Simulation summary

| Crystal | Symmetry | Theory | Softest optical mode frequency at q = 0 (negative if unstable) [cm-1] |
|---|---|---|---|
| ScGaAl₂N₄ | Pm, no. 6 | PET-MAD-S 1.6 (machine-learned potential) | 157.8 |